First-principles data

3C-SiC; DFT-LDA; ε∞ (isotropic average): 6.966; static refractive index n(0) averaged over directions: 2.639; optical birefringence (extraordinary minus ordinary): 0.000; vs experimental value: electronic permittivity 6.52 (3C, index squared extrapolated to zero photon energy, refractive index extrapolation), refractive index 2.65 (cubic, at 589 nm); SiC (phase not stated): size of the birefringence 0.043 (visible)
MgHgZn3Se5 in R3m; r2SCAN meta-GGA; crystallographic density Dx: 5.484 g/cm3; average nearest-neighbor distance ⟨dNN⟩: 2.485 angstrom; lattice parameter a: 4.106 angstrom; unit-cell edge length c: 50.75 angstrom; average distance from the Se site to its 4 nearest neighbors: 2.525 angstrom
rhombohedral Ge₃SnS₃Se in R3m, no. 160; PET-OMAD-S (machine-learned potential); E_form: -0.31 eV per atom
monoclinic Rb₂K₂Ag₂AsP in Pm, no. 6; DFT-LDA; V/N: 28.0 Å³/atom
rhombohedral RbFeF₆ in R3̄m, no. 166; MACE-MPA-0 (machine-learned potential) (remark: doubtful: it relaxed to a cell whose proportions differ from the given one's by over 8%); V/N: 18.7 Å³/atom
trigonal Pb₃Zr₂SnO₉ in P3m1, no. 156; r2SCAN meta-GGA; computed electronic band gap: 3.54 eV
Hg2TeSe in P-4m2; r2SCAN meta-GGA; max. Γ phonon freq. (computed cell): 154.7 1/cm; ΔH_mix relative to HgTe (F4̄3m) and HgSe (F4̄3m): 11.56 meV atom⁻¹
orthorhombic Cs₃RbCl₄ in Cmmm, no. 65; SCAN (remark: doubtful: it includes the strain energy of another functional's geometry); E_form: -2.23 eV per atom
monoclinic Mg₂Cd₂Zn₂Se₅S in C2, no. 5; HSE06 hybrid DFT (remark: doubtful: it includes the strain energy of another functional's geometry); ΔH_mix relative to MgCdZnS₃ (Imm2) and MgCdZnSe₃ (Imm2): 0.095 meV atom⁻¹
cubic TiNbMoCo in F4̄3m, no. 216; DFT (PBEsol); net magnetic moment μ: 0.04 μ_B/atom
tetragonal BaMgZrSe₄ in P4/nbm, no. 125, under biaxial strain of +2.4% in the (001) plane, other dimensions fixed; DFT (PBEsol) (remark: without LO-TO splitting); highest optical phonon frequency at Γ: 328 1/cm
Mg3Y3PtSi2 in P-62m; r2SCAN meta-GGA; D(E) averaged from about 0.2 eV below to about 0.2 eV above EF: 0.333 states/eV per atom
LaAlTe2 in Pm, -2.4% uniaxial strain along [001]; GW (G0W0 from r²SCAN); computed electronic band gap: 0.76 eV
trigonal In₂GaTe₂Se in P3̄m1, no. 164, -1.5% equibiaxial strain in (112̄0); optPBE-vdW; V/N: 27.9 Å³/atom
TiGe3N4O2 in P1; r2SCAN meta-GGA; crystallographic density Dx: 4.032 g/cm3; average nearest-neighbor distance ⟨dNN⟩: 1.791 angstrom; lattice parameter a: 5.206 angstrom; cell length b: 5.601 angstrom; unit-cell edge length c: 5.610 angstrom; mean interatomic distance between germanium and its 4 nearest neighbouring atoms: 1.815 angstrom
Mg2Be3S2Se3 in R3m; r2SCAN meta-GGA; E_form: -1.15 eV per atom